crystal, symmetry, case, method, density of states within about 0.2 eV of the Fermi energy [states/eV per atom]
HfReS2Te2, P3m1, on the lattice of MoReS2Te2, rev-vdW-DF2, 0.901